DFT results

- rhombohedral LiMoO2 in R-3m: r2SCAN+U mean linear CTE at 300 K (r2SCAN+U, full QHA) 17.6 ppm/°C, absolute ratio of negative- to positive-Grüneisen mode contributions to thermal expansion at 300 K, calculated with r²SCAN+U 2 %